1. Fm-3m SrS(100) on I4/mmm Ba2SnO4(001): r2SCAN+rVV10 work of separation per unit area 1.11 J/m2, shortest interatomic distance across the interface 2.65 Å, interfacial dipole energy 1.68 eV
2. CaZnF₄(101)/CuGaS₂(101) junction: r2SCAN+rVV10 work of separation per unit area 1.03 J/m2, shortest interatomic distance across the interface 1.85 Å, interfacial dipole energy -0.137 eV